DFT results

At the r2SCAN+rVV10 shifted to the HSE06 gap level, orthorhombic BaLu2Se4 in Pnma shows a calculated offset of the absorption onset above the band gap of 0.92 eV, a photon energy at which the direct absorption coefficient reaches 10 μm⁻¹ of 3.64 eV, a 589 nm absorption coefficient due to k-conserving transitions of 0.00 per μm and an ideal solar cell efficiency for a 0.5 μm thick absorber with direct absorption only of 5.1 %.